Calculated properties

Task: estimate the PBEsol ΔSCF on r2SCAN+rVV10 geometries result for a C atom (in C14H17Ru; bonded to 2 H and 2 C; one of 2 alike) of reacted Ru(EtCp)2 (split into C14H17Ru (on Ta) and H (on Ta)) on bare Ta(110) slab (coverage 0.81 × 10¹⁴ cm⁻²) (remark: not checked against measurements; other products may be lower; a charge-transfer final state, so the main line may lie higher).
Answer: core-level C 1s binding-energy shift (relative to C bonded to 2 H and 2 C in gaseous Ru(EtCp)2, after adding the adsorbate-free surface's work function) -0.32 eV

Q: What does PBEsol on r2SCAN geometries give for Os diffusion by exchange with a vacancy in cubic NbC (niobium monocarbide) (Fm-3m, no. 225) (replacing niobium, with a niobium-site vacancy as its partner) (remark: not checked against measurements; the ideal crystal is unstable in this method)?
A: The solute–vacancy binding enthalpy at 0 K (positive when the pair is bound) is 0.28 eV.

Q: What does r2SCAN on HSE06 geometries give for Ca on Ga's site next to a vacancy of Ga in β-Ga2O3 (C2/m) (charge -1, spin 1/2, on the Ga site with 4 O at a mean 1.84 Å and the Ga site with 6 O at a mean 2.00 Å, about C1 symmetry, nucleus: O with 1 O at 1.30 Å and 1 Ga at 1.97 Å, 1.3 Å from the atom with the most spin) (remark: in a test radical the isotropic part was over 25% off the all-electron value)?
A: The Fermi contact hyperfine coupling a_iso of ¹⁷O is -64.7 MHz and the ¹⁷O dipolar hyperfine coupling T (A∥ = a_iso + 2T) is -80.8 MHz.

Task: estimate the PBEsol (partly with r2SCAN force constants) + T-matrix result for Br substituting for C in zincblende silicon carbide (net charge +3 e) (remark: not checked against measurements; the defect's scattering is probably a little low; a charged defect's resonance can depend on the cell's size; from a small supercell, whose images affect the defect strongly).
Answer: minimum resonant phonon-scattering frequency, sharp or broad, from the phase shifts δ(ω) 4.7 THz

Task: estimate the PBEsol result for the MgO(100)-supported Mg_5 cluster (bare support) (before reaction with the surface) (remark: the same calculation in r2SCAN+rVV10 missed its lab check; a larger cell may hold a lower, longer shape).
Answer: heaped or upright minus flat-lying energy difference -0.24 eV

Task: estimate the r2SCAN+rVV10 on r2SCAN geometries result for an additional vanadium atom in the amorphous Si3N4 matrix (q = 0, cell-to-cell mean) (remark: not checked against measurements; a learned potential made the glass; the guest binds to a flaw of the glass in some cells; a lower path may be missing).
Answer: overall barrier to travel 10 Å from the most stable position 3.63 eV

Task: estimate the HSE06 result for a Mg–Zr defect pair (Mg_Hf–Zr_Hf) in monoclinic hafnia (charge -1, spin 1/2, about C1 symmetry, nucleus: Zr with 7 O at 1.97 to 2.32 Å, part of the defect, 4.33 Å from the atom with the most spin) (remark: this charge is never the stable one).
Answer: ⁹¹Zr quadrupole coupling constant C_Q -24.5 MHz, EFG asymmetry parameter η 0.65 and net unpaired spin inside the atomic Voronoi polyhedron 0.000 electrons

Task: estimate the r2SCAN+rVV10 result for aniline adsorbed on GaN(0001), with three F for every four top Ga atoms (molecular adsorbate, areal density 0.95 nm⁻²) (remark: the slab has an unscreened polarization field; a bond of the surface opens).
Answer: shortest bond from adsorbate N to surface Ga 2.02 angstrom, N-H(ads)···F hydrogen bond length (shortest, H···F) 2.10 angstrom, maximum change in C–N bond length upon adsorption 0.033 angstrom, largest Δr(C–C) upon adsorption 0.026 angstrom and maximum change in N–H bond length upon adsorption 0.023 angstrom

Q: What does r2SCAN+rVV10 give for the reaction Ga(CH3)2* + H* → GaCH3* + CH4(g) (elimination from an adsorbed fragment; the group's CH3 leaves with the other site's H, and its Ga atom bonds to that site) at two bonded surface atoms (Si-Ga(CH3)2 and Si-H) on otherwise hydrogen-terminated Si(110) surface (computational cell spanning 1.25 nm^2)?
A: The product bond length r(Ga–Si) for the newly formed bond is 2.39 angstrom.

Task: estimate the r²SCAN result for an O atom (bonded to 2 In and 2 Ga; 3.22 Å from the defect) at an O vacancy (charge +2; the missing O was bonded to 2 In and 2 Ga; nearest metals Ga at 2.2 Å, Ga at 2.3 Å, In at 2.3 Å, In at 2.4 Å and Ga at 3.6 Å) in amorphous InGaO_x (In/Ga = 3/1) (remark: not checked against measurements; a learned potential made the glass; without the cell's charged background, about 0.2 eV higher per unit of positive charge; with the core hole its sign may differ).
Answer: initial-state O 1s core-level binding energy shift relative to the O average in the defect-free film 0.19 eV and initial-state O 1s core-level binding energy shift relative to the same atom in the defect-free structure 0.18 eV

Task: estimate the rev-vdW-DF2 result for the reaction SiH3SiH* → SiH3* + SiH* on Mo/Si-terminated tetragonal MoSi2(110) (remark: not checked against measurements).
Answer: ΔE_r (each adsorbed species calculated separately) 0.13 eV

Q: What does r2SCAN ΔSCF on r2SCAN+rVV10 geometries give for a surface Al atom (bonded to 3 N, and to F of the adsorbate; 1.8 Å below the adsorbate-free surface's top heavy atom) beside reacted WF6 (split into F5H2NW (with NH2 from the slab, on N) and F (on Al)) on NH2/H-terminated AlN(10-10) (one NH2 on each top-layer Al, one H on each top-layer N) (coverage 1.08 × 10¹⁴ cm⁻²) (remark: its lab check passed, but had no case like this; its calibration, in a metal, may not carry over; other products may be lower)?
A: The Al 2p3/2 core-level binding energy (CLBE, from the surface's pre-adsorption vacuum level, aligned to one measured peak) is 77.77 eV.

Task: estimate the rev-vdW-DF2 on r2SCAN+rVV10 geometries result for the reaction Si-O + HCl → Si-Cl + H-O of one molecule with one Si-O bond in a-Hf2Si2O5N2 (at one 1.6 Å bond picked for a low transition state and for a low product, with the attacked Si bonded to 3 O and 1 N, and the leaving O to 1 Si and 1 Hf at an angle of 137° to the bond) (remark: the same calculation in r2SCAN+rVV10 missed its lab check on reaction energies; a learned potential made the glass; other bonds change too; the search is unsure in glasses with a metal; the attacked bond doesn't fully break).
Answer: E(product) − E(empty glass) − E(free molecule) -0.07 eV

Task: estimate the PBEsol ΔSCF on r2SCAN geometries result for a Sc–Ti defect pair (Sc_Zr–Ti_Zr) in monoclinic zirconium dioxide (charge -1, atom: Ti with 7 O at 1.83 to 2.37 Å, part of the defect) (remark: such values missed their lab check, which had only other elements).
Answer: Ti 2p core-level binding energy shift relative to substitutional Ti on the Zr site in charge state 0 -0.26 eV

Task: estimate the r2SCAN-D4//ωB97X-D3(BJ) (ωB97X-V for some structures) result for the gas-phase oxidative addition Ru(cymene) + PH3 → RuH(cymene)(PH2) (cymene: p-cymene) (remark: the same calculation in ωB97M-V missed its lab check on transition metals' reaction enthalpies).
Answer: enthalpy of reaction at 298 K -262.4 kJ mol⁻¹

Q: What does r2SCAN+rVV10 give for the reaction Ga-O-H* + InMe3 → Ga-O-InMe2* + CH4 (next cycle's ligand exchange; following O-H* + GaMe3 → O-GaMe2* + CH4 and then O-GaMe2* + H2O → O-GaMe(OH)* + CH4 and then O-GaMe(OH)* + H2O → O-Ga(OH)2* + CH4; the grafted Ga is bonded to one O and one OH of the surface) on α-cristobalite SiO2(101) with a single-silanol surface concentration of 4.9 × 10¹⁴ cm⁻² (computational cell spanning 1.63 nm^2) (remark: the reference surface relaxed to a lower form; the starting fragment isn't quite the equation's)?
A: The product bond length r(In–O) for the newly formed bond is 2.26 angstrom.